Computed values

- NaMgPt2Zn4 (space group P4/mmm, No. 123): r2SCAN density 9.66 g/cm³, cohesive energy 2.91 eV/atom, states at Fermi level 0.29 per eV per atom